DFT results

hexagonal La2O3 (P-3m1), Pd migration by the interstitial mechanism, path: the lowest for long-range travel within one plane, charge 0 | r2SCAN (remark: a rival form or path lies close; it may have changed its form; not checked against measurements) | migration energy at -1% strain under uniaxial stress along [100], most favorable orientation: 0.185 eV